First-principles data

r2SCAN+rVV10 run on amorphous SiO2 with 4.1 OH per nm², band of the Hf-N stretch of N bonded to two C and Hf (mixed with the rock of CH3 bonded to C; 2 modes per cell) at the reacting site after the step O-H* + O-Hf(NEtMe)3* → (O)2Hf(NEtMe)2* + HNEtMe (earlier: Hf(NEtMe)4 binds at O-H and loses NEtMe as HNEtMe), 1.5 nm² cell (remark: one small patch, and a learned potential made the glass; the product may have lower forms) finished: ⟨d⟩ of the stretching bonds = 1.989 Å, Cartesian IFC between the bonded atoms in the bond direction = 21.7 eV/Å², relative contribution of the named vibration to the band = 30 %
GGA-PBEsol run on H-terminated Si(100)-(2×1) (one H per dimer atom), band of the Si-H stretch of SiH bonded to three Si (one mode per cell) at the reacting site before the step Si-H* + AlMe3 → Si-AlMe2* + CH4, 1.2 nm² surface cell finished: ⟨d⟩ of the stretching bonds = 1.506 Å